Calculated properties

| Formula | Space group | Case | Method | Remark | Result |
|---|---|---|---|---|---|
| Mg2GeO4 | No. 74 | ε_[001] = -1%, uniaxial | PET-OMat-S (machine-learned potential) | - | lowest optical-branch frequency at the BZ center (negative for an imaginary mode) 159.0 cm^-1 |
| strontium gold oxide (Sr2AuO4) | No. 139 | - | MACE-MPA-0 (machine-learned potential) | - | lowest optical-branch frequency at the BZ center (negative for an imaginary mode) 55.48 cm^-1 |
| SrCdSn2O6 | R3 | - | PBEsol | - | lowest optical-branch frequency at the BZ center (negative for an imaginary mode) 94.63 cm^-1; ε∞ (isotropic average) 4.890; zero-frequency electronic refractive index (directional average) 2.211; birefringence (ne − no) -0.039 |
| Pd5Sn intermetallic | No. 5 | - | PET-OMAD-S (machine-learned potential) | - | lowest optical-branch frequency at the BZ center (negative for an imaginary mode) 81.71 cm^-1 |
| CoPtGeSi | No. 26 | - | PBEsol | - | lowest optical-branch frequency at the BZ center (negative for an imaginary mode) 92.57 cm^-1; e-ph coupling constant 0.262; 300 K electron mean free path 8.394 nm |
| GaAl2N3 | P-3m1 | - | r2SCAN | - | lowest optical-branch frequency at the BZ center (negative for an imaginary mode) 161.3 cm^-1; lattice thermal conductivity (κxx + κyy + κzz)/3 at 300 K 22.04 W/(m K); κph ∥ c at 300 K 19.55 W/(m K); κl,avg (300 K, no isotope scattering) 22.18 W/(m K) |
| In3Ti3AlAs7 | R3m | - | MACE-MPA-0 (machine-learned potential) | - | lowest optical-branch frequency at the BZ center (negative for an imaginary mode) 14.17 cm^-1 |
| MgHfIrZn intermetallic | No. 216 | lattice fixed to that of MgTiIrZn | r2SCAN | - | lowest optical-branch frequency at the BZ center (negative for an imaginary mode) 131.5 cm^-1; e-ph coupling constant 0.477; 300 K electron mean free path 4.601 nm |
| YScV2O8 | I-4 | - | r2SCAN+D3(BJ)-ATM | - | lowest optical-branch frequency at the BZ center (negative for an imaginary mode) 161.9 cm^-1; ε∞ (isotropic average) 5.073; zero-frequency electronic refractive index (directional average) 2.252; birefringence (ne − no) -0.126 |
| calcium silver selenide (CaAg2Se2) | No. 164 | lattice fixed to that of SrAg2Se2 | r2SCAN | - | lowest optical-branch frequency at the BZ center (negative for an imaginary mode) 50.92 cm^-1 |
| potassium rubidium palladium hydride (KRb3Pd2H4) | No. 38 | [010] axis strained by -2.4%, remaining dimensions unchanged | r2SCAN | - | lowest optical-branch frequency at the BZ center (negative for an imaginary mode) 38.47 cm^-1 |
| hexagonal InN | - | shear strain of +1.5% between the [1-100] and [0001] directions | LDA | - | lowest optical-branch frequency at the BZ center (negative for an imaginary mode) 85.24 cm^-1 |
| ordered Hf0.5Ti0.5Te2 | No. 10 | - | r2SCAN+D3(BJ) | - | lowest optical-branch frequency at the BZ center (negative for an imaginary mode) 72.48 cm^-1 |
| BaCaIrAgN | Imma | -0.5% biaxial strain in the (001) plane | r2SCAN | - | lowest optical-branch frequency at the BZ center (negative for an imaginary mode) 12.13 cm^-1 |
| Ta2WTi | Fm-3m | - | r2SCAN | - | lowest optical-branch frequency at the BZ center (negative for an imaginary mode) 119.2 cm^-1 |
| tantalum vanadium iridium oxide (TaVIr2O8) | No. 71 | -0.5% isotropic strain within the (001) plane | PET-OMat-S (machine-learned potential) | - | lowest optical-branch frequency at the BZ center (negative for an imaginary mode) 109.6 cm^-1 |
| Cr2Ni intermetallic | No. 69 | lattice fixed to that of Nb2Ni | HSE06 | - | lowest optical-branch frequency at the BZ center (negative for an imaginary mode) -158.8 cm^-1 |
| lutetium rhodium platinum boride (LuRh2PtB) | No. 123 | - | HSE06 | - | lowest optical-branch frequency at the BZ center (negative for an imaginary mode) 91.69 cm^-1 |
| titanium tantalum carbide (TiTa2C2) | No. 71 | lattice fixed to that of HfTa2C2 | HSE06 | - | lowest optical-branch frequency at the BZ center (negative for an imaginary mode) 134.2 cm^-1 |
| barium calcium magnesium telluride (BaCaMgTe3) | No. 63 | +1.5% isotropic strain within the (100) plane | r2SCAN | - | lowest optical-branch frequency at the BZ center (negative for an imaginary mode) 26.62 cm^-1; ε∞ (isotropic average) 5.627; zero-frequency electronic refractive index (directional average) 2.372 |
| TaWCN | Pmm2 | - | PBEsol | - | lowest optical-branch frequency at the BZ center (negative for an imaginary mode) 172.7 cm^-1 |
| tungsten aluminum oxide (WAlO4) | No. 65 | ε_[001] = -1.5%, uniaxial | PET-OMat-S (machine-learned potential) | doubtful: it relaxed to a cell whose proportions differ from the given one's by over 8% | lowest optical-branch frequency at the BZ center (negative for an imaginary mode) 149.7 cm^-1 |
| copper indium telluride (CuInTe2) | No. 160 | - | MACE-MPA-0 (machine-learned potential) | - | lowest optical-branch frequency at the BZ center (negative for an imaginary mode) 35.87 cm^-1 |
| SrMgAgSn2 | I-4m2 | - | HSE06 | - | lowest optical-branch frequency at the BZ center (negative for an imaginary mode) 43.71 cm^-1 |